Simulation summary

Task: estimate the HSEsol result for NbMo$_2$Ni (space group No. 166).
Answer: theoretical energy gap 0.00 eV

Q: What does DFT-HSE06 give for PdCu$_2$ (space group No. 12) (P = 16 GPa)?
A: The theoretical energy gap is 0.00 eV.

Q: What does PBEsol+SOC give for Co$_4$Au$_5$ (space group No. 139) (AFM, alternating (001) planes)?
A: The theoretical energy gap is 0.00 eV.

Task: estimate the r2SCAN+SOC result for NaAu$_3$ZrTe$_4$ (space group No. 111) ((100) biaxial strain, ε = -1.2%).
Answer: theoretical energy gap 0.94 eV

Q: What does MGGAC give for Pr2O2S (space group P-3m1)?
A: The theoretical energy gap is 0.51 eV.

Task: estimate the DFT (LDA) result for ScNi2 (space group Fd-3m) (+1% uniaxial strain along [001]).
Answer: theoretical energy gap 0.00 eV

Q: What does DD-r2SCANH give for magnesium orthogermanate (Mg$_2$GeO$_4$) (space group No. 122) ((001) biaxial strain, ε = -1.5%)?
A: The theoretical energy gap is 7.04 eV.
Experimentally, Mg2GeO4 (spinel, Fd-3m) has an optical gap of 5.1 eV (film, spectroscopic ellipsometry).

Q: What does DFT-PBEsol give for Cs$_2$I$_3$BrF$_2$ (space group No. 107)?
A: The theoretical energy gap is 1.31 eV.

Q: What does optB88-vdW give for niobium dioxide (NbO$_2$) (space group No. 194)?
A: The theoretical energy gap is 0.00 eV.
In the lab, NbO2 (I41/a) shows a band gap of 0.88 eV.

Q: What does DFT-r2SCAN give for CdNiOS (space group No. 129)?
A: The theoretical energy gap is 0.00 eV.

Task: estimate the DFT-r2SCAN result for TaPt7 (space group C2/m).
Answer: theoretical energy gap 0.00 eV

Q: What does TM give for C$_{10}$H$_4$Br$_2$N$_4$S$_4$ (space group No. 14)?
A: The theoretical energy gap is 1.23 eV.